NbVSb4 (Cm) by r2SCAN -> elastic stiffness constant C11 216 GPa, elastic stiffness constant C12 45.7 GPa, elastic stiffness constant C13 27.7 GPa, elastic stiffness constant C22 138 GPa, elastic stiffness constant C23 51.1 GPa, elastic stiffness constant C33 174 GPa
C16H10CdN6S2 (P-1) by r2SCAN+rVV10 -> Cd-site V_zz 8.62 ×10²¹ V/m², EFG asymmetry (Cd) 0.17, S-site V_zz 21.3 ×10²¹ V/m², EFG asymmetry (S) 0.21, abs(C_Q) for S 35.7 MHz, highest NQR transition frequency for S 18.0 MHz
MgPd4Ag3 (I4/mmm) by r2SCAN -> σ_abs/V for a small spherical nanoparticle in water at λ = 400–700 nm 21 μm²/μm³, σ_abs/V for a small spherical nanoparticle in water at λ = 700–1350 nm 6.4 μm²/μm³
In2Ga8Al (P4/mmm) by r2SCAN -> interband part of Im ε(ω) at a photon energy of 3 eV 7.8, interband part of Im ε(ω) at a photon energy of 5 eV 2.0
Ti3Fe2Al3 (P-62m) by r2SCAN -> total magnetic moment per atom 0.21 Bohr magnetons per atom
Zr2Ni3PtSi4 (P-4m2) by r2SCAN -> unscreened Drude plasma energy 3.43 eV, minimum unscreened ħω_p over polarizations 2.52 eV, lowest plasmon frequency 19.63 eV, total solar absorptance of an opaque surface 48 %, luminous transmittance T_lum for a 10 nm thin film 20 %, bandwidth of hyperbolic dispersion 0.00 eV
TiRhAu (Cmcm) by r2SCAN -> average atomic basin volume of titanium from Bader analysis 9.8 Å³, average atomic basin volume of rhodium from Bader analysis 16.4 Å³, average atomic basin volume of gold from Bader analysis 20.9 Å³
ZrSnO4 (I-4m2) by r2SCAN -> shear modulus 44.5 GPa, Young's modulus E 123 GPa, Poisson's ratio σ 0.38, mass per unit volume 5.39 g/cm^3, K 177 GPa, universal anisotropy 1.7
Ti3RuPd4 (P4/mmm) by r2SCAN -> interband part of Im ε(ω) at a photon energy of 3 eV 28, interband part of Im ε(ω) at a photon energy of 5 eV 9.9
V4Ga2N (I41/amd) by r2SCAN -> R at λ = 450 nm 48 %, R at λ = 550 nm 55 %, R at λ = 633 nm 57 %, R at λ = 650 nm 57 %
Ti4AuInN2 (P-6m2) by r2SCAN -> R at λ = 450 nm 51 %, R at λ = 550 nm 51 %, R at λ = 633 nm 53 %, R at λ = 650 nm 54 %
Ce2NiIr (P21/m) by r2SCAN -> density of electronic states at ε_F 1.60 per eV per atom